First-principles data

An Ar interstitial (Ar_i) in normal spinel MgAl2O4 (optimal growth conditions for doping, Ar at 0 eV on a chemical-potential scale where the pure element is 0) was studied in r²SCAN with HSE06 band edges (remark: a lower state may be missing; not checked against measurements), where its formation energy with Fermi level at valence band top (charge +2) equals 3.58 eV and its formation energy with Fermi level at valence band top (charge +1) equals 6.02 eV.

Within HSE06, Re substituting for Al (ReAl) in YAl3N4 (No. 8) (ordered alloy, Wyckoff position 2a, coordinated by 4 N at an average distance of 1.96 Å, chemical potentials referenced to the elemental phases) (remark: a hybrid suits this metal reservoir poorly; not checked against measurements) is found to have a formation energy with Fermi level at valence band top (charge 0) of 5.36 eV, a formation energy with Fermi level at valence band top (charge -1) of 8.14 eV and a formation energy with Fermi level at valence band top (charge -2) of 11.70 eV.

Within r²SCAN with HSE06 band edges + a polaron self-interaction correction, Li on Mg's site in MgZn3Se4 (P-43m) (an ordered alloy, in the growth that favours it most, with chemical potentials relative to the elements of -2.13 eV for Li and -2.91 eV for Mg) (remark: not checked against measurements) is found to have a formation energy with Fermi level at valence band top (charge 0) of 0.94 eV.

Within r²SCAN with HSE06 band edges + a polaron self-interaction correction, Li substituting for Al (LiAl) in rhombohedral perovskite LaAlO3 (at the chemical-potential limit giving the lowest formation energy, Δμ(Li) = -2.47 eV, Δμ(Al) = -7.22 eV (elemental references)) (remark: not checked against measurements) is found to have a formation energy with Fermi level at valence band top (charge -1) of 3.67 eV.

A K interstitial (K_i) in ordered Sc0.125Al0.875N (No. 8) (chemically ordered alloy, growth conditions giving the lowest formation energy, Δμ(K) = 0 eV with respect to elemental K) was studied in r²SCAN with HSE06 band edges (remark: a lower state may be missing; not converged with the cell's size; not checked against measurements), where its formation energy with Fermi level at valence band top (charge +1) equals 4.65 eV and its formation energy with Fermi level in mid gap equals 7.33 eV.

Within r²SCAN+rVV10 with HSE06 band edges, Ge substituting for Ga (GeGa) in ordered Ga0.5Al0.5Sb (No. 115) (ordered alloy, at the chemical-potential limit that minimizes the defect formation energy, μ_Ge = 0 eV and μ_Ga = -0.41 eV referenced to the elements) (remark: not checked against measurements) is found to have a formation energy with Fermi level at valence band top (charge +1) of -0.01 eV, a formation energy with Fermi level at valence band top (charge -1) of 2.30 eV and a formation energy with Fermi level in mid gap of 0.53 eV.

Within r²SCAN+rVV10 with HSE06 band edges + a hydrogenic model with r²SCAN's band mass, vanadium (V, which isn't a vacancy) on Mo's site in 3R-MoS2 (R3m) (in the growth that favours it most, with chemical potentials relative to the elements of -3.09 eV for V and -2.86 eV for Mo) (remark: not checked against measurements) is found to have a formation energy with Fermi level at valence band top (charge 0) of 0.33 eV.

Ag substituting for Zn (AgZn) in ordered Mg0.5Zn0.5Se (No. 115) (ordered alloy, at the chemical-potential limit that minimizes the defect formation energy, μ_Ag = -0.15 eV and μ_Zn = -1.59 eV referenced to the elements) was studied in r²SCAN+rVV10 with HSE06 band edges (remark: not checked against measurements), where its formation energy with Fermi level at valence band top (charge -1) equals 1.86 eV and its formation energy with Fermi level in mid gap equals 0.39 eV.

Within r²SCAN with HSE06 band edges, F substituting for P (FP) in ordered Ga0.75Al0.25P (No. 215) (ordered alloy, at the chemical-potential limit that minimizes the defect formation energy, μ_F = -5.02 eV and μ_P = -1.05 eV referenced to the elements) (remark: not checked against measurements) is found to have a formation energy with Fermi level at valence band top (charge +2) of 1.05 eV, a formation energy with Fermi level at valence band top (charge +1) of 2.17 eV, a formation energy with Fermi level at valence band top (charge 0) of 2.95 eV, a formation energy with Fermi level at valence band top (charge -1) of 5.14 eV, a formation energy with Fermi level at valence band top (charge -2) of 7.16 eV and a formation energy with Fermi level in mid gap of 2.95 eV.

Within r²SCAN with HSE06 band edges, interstitial Mo in Si2CN4 (Aea2) (with chemical potentials relative to the elements of -1.71 eV for Mo) (remark: a lower state may be missing; the host itself is unstable; the chemical potentials are unsure; an unsure finite-size correction; not checked against measurements) is found to have a formation energy with Fermi level at valence band top (charge +4) of 1.16 eV, a formation energy with Fermi level at valence band top (charge +3) of 0.29 eV, a formation energy with Fermi level at valence band top (charge +2) of 1.12 eV, a formation energy with Fermi level at valence band top (charge -3) of 18.51 eV and a formation energy with Fermi level at valence band top (charge -4) of 24.02 eV.

Ir on Mg's site in MgZnO2 (Pmc21) (an ordered alloy, in the growth that favours it most, with chemical potentials relative to the elements of 0 eV for Ir and -4.52 eV for Mg) was studied in r²SCAN with HSE06 band edges (remark: the host itself is unstable; the chemical potentials are unsure; the defect may not keep this charge in a larger cell; not checked against measurements), where its formation energy with Fermi level at valence band top (charge -2) equals 11.59 eV.

Within HSE06, interstitial As in MgZn7Se8 (F-43m) (an ordered alloy, with the pure elements as reservoirs) (remark: a lower state may be missing; the guest may have taken a host atom's site; not checked against measurements) is found to have a formation energy with Fermi level at valence band top (charge +3) of 1.17 eV.

Within r²SCAN+rVV10 with HSE06 band edges, a Pt interstitial (Pt_i) in ordered In0.75Al0.25As (No. 215) (chemically ordered alloy, growth conditions giving the lowest formation energy, Δμ(Pt) = -1.24 eV with respect to elemental Pt) (remark: a lower state may be missing; not checked against measurements) is found to have a formation energy with Fermi level at valence band top (charge +2) of 2.31 eV, a formation energy with Fermi level at valence band top (charge +1) of 2.28 eV, a formation energy with Fermi level at valence band top (charge 0) of 2.59 eV and a formation energy with Fermi level in mid gap of 2.59 eV.

Within r²SCAN with HSE06 band edges, Ta on Al's site in Ga7AlAs8 (F-43m) (an ordered alloy, in the growth that favours it most, with chemical potentials relative to the elements of -0.51 eV for Ta and -0.49 eV for Al) (remark: not checked against measurements) is found to have a formation energy with Fermi level at valence band top (charge +2) of 1.80 eV, a formation energy with Fermi level at valence band top (charge +1) of 2.03 eV, a formation energy with Fermi level at valence band top (charge 0) of 2.63 eV and a formation energy with Fermi level in mid gap of 2.63 eV.

Within r²SCAN with HSE06 band edges, interstitial Ru in Dy2O3 (Ia-3) (in the growth that favours it most, with chemical potentials relative to the elements of 0 eV for Ru) (remark: a lower state may be missing; an unsure finite-size correction; the guest's 4f shell is frozen; not checked against measurements) is found to have a formation energy with Fermi level at valence band top (charge +5) of -4.85 eV, a formation energy with Fermi level at valence band top (charge +4) of -4.62 eV and a formation energy with Fermi level at valence band top (charge +3) of -3.96 eV.

Within r²SCAN with HSE06 band edges, Gd substituting for In (GdIn) in ordered In0.25Al0.75P (No. 215) (ordered alloy, at the chemical-potential limit that minimizes the defect formation energy, μ_Gd = -2.93 eV and μ_In = 0 eV referenced to the elements) (remark: the defect may not keep this charge in a larger cell; the guest's 4f shell is frozen; not checked against measurements) is found to have a formation energy with Fermi level at valence band top (charge +1) of 2.53 eV and a formation energy with Fermi level at valence band top (charge -1) of 5.02 eV.

Within r²SCAN with HSE06 band edges, Ir substituting for Sr (IrSr) in Aurivillius-phase SrBi2Ta2O9 (No. 36) (at the chemical-potential limit giving the lowest formation energy, Δμ(Ir) = 0 eV, Δμ(Sr) = -5.83 eV (elemental references)) (remark: not checked against measurements) is found to have a formation energy with Fermi level at valence band top (charge +3) of -2.01 eV, a formation energy with Fermi level at valence band top (charge +2) of -0.91 eV, a formation energy with Fermi level at valence band top (charge +1) of 0.72 eV, a formation energy with Fermi level at valence band top (charge 0) of 3.38 eV, a formation energy with Fermi level at valence band top (charge -1) of 5.87 eV and a formation energy with Fermi level in mid gap of 2.61 eV.

Within r²SCAN+rVV10 with HSE06 band edges, Bi substituting for Te (BiTe) in ZnTe (No. 216) (at the chemical-potential limit giving the lowest formation energy, Δμ(Bi) = 0 eV, Δμ(Te) = -1.07 eV (elemental references)) (remark: not checked against measurements) is found to have a formation energy with Fermi level at valence band top (charge +1) of 0.92 eV, a formation energy with Fermi level at valence band top (charge 0) of 1.14 eV, a formation energy with Fermi level at valence band top (charge -1) of 1.80 eV and a formation energy with Fermi level in mid gap of 0.64 eV.

Interstitial Li in wurtzite CdS (P63mc) (in the growth that favours it most, with chemical potentials relative to the elements of -1.48 eV for Li) was studied in r²SCAN+rVV10 with HSE06 band edges (remark: a lower state may be missing; not checked against measurements), where its formation energy with Fermi level at valence band top (charge +1) equals -1.19 eV and its formation energy with Fermi level in mid gap equals -0.07 eV.

Within r²SCAN with HSE06 band edges, Au substituting for Be (AuBe) in bromellite (BeO) (at the chemical-potential limit giving the lowest formation energy, Δμ(Au) = 0 eV, Δμ(Be) = -4.85 eV (elemental references)) (remark: not converged with the cell's size; an unsure finite-size correction; not checked against measurements) is found to have a formation energy with Fermi level at valence band top (charge +3) of 2.90 eV, a formation energy with Fermi level at valence band top (charge +2) of 2.39 eV and a formation energy with Fermi level at valence band top (charge -3) of 25.74 eV.

Ca substituting for Sr (CaSr) in cubic SrTiO3 (at the chemical-potential limit giving the lowest formation energy, Δμ(Ca) = -5.34 eV, Δμ(Sr) = -5.37 eV (elemental references)) was studied in r²SCAN with HSE06 band edges (remark: not checked against measurements), where its formation energy with Fermi level at valence band top (charge +2) equals -0.73 eV, its formation energy with Fermi level at valence band top (charge 0) equals 0.24 eV and its formation energy with Fermi level in mid gap equals 0.24 eV.

Within r²SCAN with HSE06 band edges, an Au interstitial (Au_i) in trigonal YOF (optimal growth conditions for doping, Au at 0 eV on a chemical-potential scale where the pure element is 0) (remark: a lower state may be missing; an unsure finite-size correction; not checked against measurements) is found to have a formation energy with Fermi level at valence band top (charge +4) of -1.08 eV and a formation energy with Fermi level at valence band top (charge +3) of -0.60 eV.

Vanadium (V, which isn't a vacancy) on Ge's site in Ge4Se3S (P-1) (an ordered alloy, on the 2i site with 1 S + 2 Se neighbours at a mean 2.53 Å, in the growth that favours it most, with chemical potentials relative to the elements of -2.26 eV for V and 0 eV for Ge) was studied in r²SCAN+rVV10 with HSE06 band edges (remark: not checked against measurements), where its formation energy with Fermi level at valence band top (charge 0) equals 1.41 eV and its formation energy with Fermi level in mid gap equals 1.41 eV.

Within HSE06, Li substituting for Al (LiAl) in ordered Ga0.25Al0.75P (No. 215) (ordered alloy, elemental reference states for all atomic chemical potentials) (remark: not converged with the cell's size; not checked against measurements) is found to have a formation energy with Fermi level at valence band top (charge 0) of 3.40 eV.